First-principles data

compound & symmetry & theory & result \\
\hline
AgAl2Se3I & Cm & r²SCAN & mean distance from the Se site to its first shell of neighbours 2.488 Å \\
LiYPtSi & F$\bar{4}$3m & GGA-PBEsol & hole mass (harmonic mean over directions) 0.294 m_e; shear modulus (Hill average) 38.45 GPa; Young's modulus (Hill average) 103.9 GPa; elastic constant C11 166.7 GPa; elastic constant C12 91.18 GPa \\